Formula  Symmetry  Functional  Remark  Highest magnetic moment on any atom [μ_B]  Saturation magnetization [T]  Unsigned degree of spin polarisation at EF [%]  Energy change from FM to the most stable non-FM ordering [meV per magnetic atom]
Sc6MgIn  Fm-3m  DFT (r2SCAN)  the magnetic order is undecided  0.63  0.00  0.00  -1.9
HfMnIr₂  Fm3̄m, #225  DFT (r2SCAN)  -  4.09  0.92  78  74